Calculated properties

With DFT-r2SCAN, we obtain for CuCaSF (#129) a volume of 15 Å³/atom.
Calculations on SbTeI (Pnma) with DFT-HSE06 yield a calculated band gap of 1.5 eV. Experiment gives SbTeI (phase not stated) an optical gap of 1.25 eV (along c, E parallel to c).
With DFT-PBEsol, we obtain for a (100)-oriented GaMg3N surface (#221) a surface energy of 0.9 J/m2.
Calculations on cubic hafnium tungstate with r²SCANh yield a formation energy of -2.7 eV/atom.